Task: estimate the r2SCAN result for SrCu2Al (P63/mmc).
Answer: states at the Fermi level per eV per atom of its element (Sr 4d) 0.48, states at the Fermi level per eV per atom of its element (Cu 3d) 0.10 and states at the Fermi level per eV per atom of its element (Al 3p) 0.65

Q: What does r2SCAN give for BaPd(IO3)4 (P1, #1)?
A: The elastic constant (C44) is 25.6 GPa, the elastic constant (C55) is 12.0 GPa, the elastic constant (C66) is 13.1 GPa, the elastic constant (C14) is 1.5 GPa, the elastic constant (C15) is 3.4 GPa and the elastic constant (C16) is 0.5 GPa.

Task: estimate the r2SCAN result for Hf4NiCuAs2 (Pm, #6).
Answer: volume 17.2 Å³ per atom

Task: estimate the r²SCAN+rVV10 result for CsPuSnCl6 (C2, #5).
Answer: distance to the next valence band of its spin 0.23 eV and distance to the valence top of the other spin 1.18 eV

Task: estimate the r2SCAN result for K2CO3 (P21/c).
Answer: gap slope with pressure 245 meV/GPa, theoretical gap slope with log volume -6.30 eV, theoretical least direct gap slope with log volume -6.53 eV and hydrostatic bulk modulus 25.7 GPa

Task: estimate the r²SCAN+rVV10 shifted to the HSE06 gap result for C6H8N10S2Zn (P-1).
Answer: onset of direct absorption at 1 per μm 4.47 eV, theoretical onset above band gap 0.01 eV, onset of direct absorption at 10 per μm 4.51 eV, direct absorption at 589 nm 0.00 per μm and efficiency of an ideal solar cell 0.5 μm thick by direct absorption 0.0 %

Q: What does r2SCAN give for Ba3Zn3(TeO6)(PO4)2 (P321)?
A: The field gradient Vzz (Ba) is 4.93 ×10²¹ V/m², the field gradient's asymmetry (Ba) is 0.78, the quadrupole coupling size (Ba) is 28.1 MHz, the highest NQR line (Ba) is 15.4 MHz, the field gradient Vzz (Zn) is -9.27 ×10²¹ V/m² and the field gradient's asymmetry (Zn) is 0.16.

Task: estimate the r2SCAN result for Zn3I2Cl4 (P-4m2).
Answer: r2SCAN gap without the coupling 2.10 eV

Q: What does r2SCAN give for Sc3Cu2In (P4/mmm)?
A: The unscreened plasma energy of free electrons is 4.46 eV, the least unscreened plasma energy over polarisations is 4.09 eV, the lowest plasmon is 12.83 eV, the sunlight absorbed by an opaque piece is 47 %, the daylight through a 10 nm film is 34 % and the width of hyperbolic range is 0.00 eV.

Q: What does r²SCAN+rVV10 give for Fr4HfPo4 (I-42m, #121)?
A: The field gradient Vzz (Po) is 4.88 ×10²¹ V/m² and the field gradient's asymmetry (Po) is 0.04.

Q: What does r²SCAN+U give for NaCu4O(PO4)2Cl (P21/c, #14)?
A: The mean Bader basin volume (Na) is 8.3 Å³, the mean Bader basin volume (Cu) is 10.2 Å³, the mean Bader basin volume (P) is 2.9 Å³, the mean Bader basin volume (O) is 14.0 Å³ and the mean Bader basin volume (Cl) is 28.4 Å³.

Task: estimate the r2SCAN result for Li5ScSn6 (P2/m, #10).
Answer: resistivity times mean free path along worst axis 20.7 ×10⁻¹⁶ Ω m²

Task: estimate the r2SCAN result for CsAuSiH6 (P1, #1).
Answer: electron density of states mass 1.5 m_e, effective density of conduction states at 300 K 4.4e+19 per cm³, distance to the next conduction band 0.74 eV, hole mass 7.5 m_e, hole density of states mass 14 m_e and effective density of valence states at 300 K 1.3e+21 per cm³

Task: estimate the r²SCAN with spin–orbit coupling result for K2CeCdS4 (P2/m, #10).
Answer: r2SCAN gap with the coupling 0.89 eV

Task: estimate the r2SCAN result for MnAu5 (P-62m, #189).
Answer: electrons per atom (filled shells, Mn 3d) 5.4, band centre from the Fermi level (filled shells, Mn 3d) -3.64 eV, electrons per atom (filled shells, Au 5d) 9.8 and band centre from the Fermi level (filled shells, Au 5d) -4.52 eV

Q: What does r²SCAN+U give for Ba2CrO4 (P21/m, #11)?
A: The mean Bader basin volume (Ba) is 23.8 Å³, the mean Bader basin volume (Cr) is 8.5 Å³ and the mean Bader basin volume (O) is 16.0 Å³.